| Compound | Space group | Case | Functional | Result |
|---|---|---|---|---|
| Zr9MoCr3Ni | P63/mmc | - | GGA-PBE | formation energy per atom -0.05 eV atom⁻¹ |
| Hf2 N3 Ti1 | P-3m1 | - | GGA-PBE | DOS within ~0.4 eV of E<sub>F</sub> 0.345 states/eV per atom |
| rocksalt BP | - | - | SevenNet-l3i5 (machine-learned potential) | relative energy vs. the wurtzite polymorph 1188 meV atom⁻¹ |
| Al3 N7 Sc4 | Immm | biaxially strained by +2.4% in the (001) plane, cell otherwise fixed | GGA-PBEsol | effective mass of electrons 0.41 m0 |